Computed values

Crystal & Symmetry & Case & Theory & Remark & Result & measured \\
\hline
monoclinic hafnium triselenide & P2₁/m, no. 11 & -0.5% biaxial strain parallel to (001) & HSE06+D3(BJ) & - & calculated smallest direct gap 0.947 eV; energy relative to the unstrained cell 0.656 meV/atom; mean in-plane stress, positive in tension -0.777 GPa & - \\
monoclinic aluminum arsenate & P2/c, no. 13 & - & HSE & - & calculated band gap 4.86 eV & - \\
tetragonal WVO₅ & P4/n, no. 85 & - & rVV10 & - & net moment 0.14 μB/atom & - \\
cubic MgCa₂Ba & Fm3̄m, no. 225 & - & vdW-DF3-opt2 & without LO-TO splitting & top optical phonon 146 cm-1 & - \\
rhombohedral Pb₂FeKO₆ & R3, no. 146 & - & r²SCAN & not the ground state & energy of formation -1.22 eV/atom & - \\
Rb2KTeH & P4/mmm & - & SG4 & - & hole mass (harmonic mean over directions) 0.736 m_e; shear modulus (Hill average) 10.89 GPa; Young's modulus (Hill average) 26.16 GPa; elastic constant C11 33.22 GPa; elastic constant C12 3.26 GPa & - \\
cubic Cd₂LaCa & Fm3̄m, no. 225 & - & r²SCAN & - & density of states within about 0.2 eV of the Fermi level 0.646 states/eV per atom; mean Fermi velocity 5.140 10⁵ m/s; Drude plasma energy (mean over directions) 4.407 eV; resistivity times mean free path, ρλ (mean over directions) 13.98 10⁻¹⁶ Ω m² & - \\
Hf3CP2 & Immm & - & GGA-PBEsol & - & elastic Debye temperature 406.7 K & - \\
SrCaAu2P2 & Imm2 & - & r²SCAN & - & mean distance from Ca to its 12 nearest neighbours 3.215 Å & - \\
LaLuCo2Si2 & Imma & +2.4% uniaxial strain along [100], other dimensions held & PET-OMat-S (machine-learned potential) & doubtful: it relaxed to a cell whose proportions differ from the given one's by over 8% & energy relative to the unstrained cell 5.124 meV/atom; uniaxial stress, positive in tension 3.465 GPa & - \\
Be5Hf & P6/mmm & - & WC & - & calculated band gap 0.00 eV & - \\
orthorhombic MgCa₃O₄ & Cmmm, no. 65 & - & r2SCAN+D3(BJ) & - & volume 12.5 Å³/atom & - \\
cubic Na₂KSb & Fm3̄m, no. 225 & - & HSE & - & calculated smallest direct gap 1.392 eV & band gap = 1.0 eV (cubic, AlCu2Mn type, p-type) \\
monoclinic lead metaantimonate & C2/m, no. 12 & - & HSE & - & transverse speed of sound in a polycrystal 2.627 km/s; elastic Debye temperature 351.6 K & - \\
rhombohedral GaIn₃Te₄ & R3m, no. 160 & - & r2SCAN+D3(BJ) & - & hole mass (harmonic mean over directions) 0.185 m_e & - \\
ScBC & P63/mmc & - & rev-vdW-DF2 & - & calculated band gap 0.00 eV & - \\